Simulation summary

Ba₄Sn₃O₁₀ in I4/mmm, #139 | HSE06 hybrid DFT | smallest HSE06 direct gap between the first and second conduction bands near the band edge (up to 5 eV) 1.36 eV
Sr₃W₂O₉ in C2/c, #15 | HSE06 hybrid DFT | smallest HSE06 direct gap between the first and second conduction bands near the band edge (up to 5 eV) 0.00 eV
Cd(ClO₄)₂ in Pa3̄, #205, carriers: electrons | HSE06 hybrid DFT | smallest HSE06 direct gap between the first and second conduction bands near the band edge (up to 5 eV) 1.96 eV
Cu₂MgAl₃PS₅ in P4̄, #81, carriers: both | HSE06 hybrid DFT | smallest HSE06 direct gap between the first and second conduction bands near the band edge (up to 5 eV) 0.13 eV | HSE06 hole effective mass along the lightest direction 1.39 m_e | assured hole density-of-states effective mass (HSE06) 4.94 m_e | Nv*K* for holes (HSE06) 4.6 | assured hole complexity factor calculated with the HSE06 hybrid functional 4.5 | HSE06 minimum direct VB1–VB2 splitting near the VBM 0.00 eV
delafossite CuScO2 in R-3m | HSE06 hybrid DFT | smallest HSE06 direct gap between the first and second conduction bands near the band edge (up to 5 eV) 1.55 eV
Si₄P₂S₅ in P4₂/mcm, #132, carriers: electrons | HSE06 hybrid DFT | smallest HSE06 direct gap between the first and second conduction bands near the band edge (up to 5 eV) 0.00 eV
BaMgO₂ in P3₁21, #152 | HSE06 hybrid DFT | smallest HSE06 direct gap between the first and second conduction bands near the band edge (up to 5 eV) 0.99 eV
Y2Si3O9 in P63/mcm | HSE06 hybrid DFT | smallest HSE06 direct gap between the first and second conduction bands near the band edge (up to 5 eV) 0.44 eV
BaSr3Ti4O12 in I4mm | HSE06 hybrid DFT | smallest HSE06 direct gap between the first and second conduction bands near the band edge (up to 5 eV) 0.23 eV
MgBe₂N₂ in P3̄m1, #164 | HSE06 hybrid DFT | smallest HSE06 direct gap between the first and second conduction bands near the band edge (up to 5 eV) 2.10 eV